Computed values

- Sr2AgAuNi2Si4 in C222: HSEsol calculated band gap 0.0 eV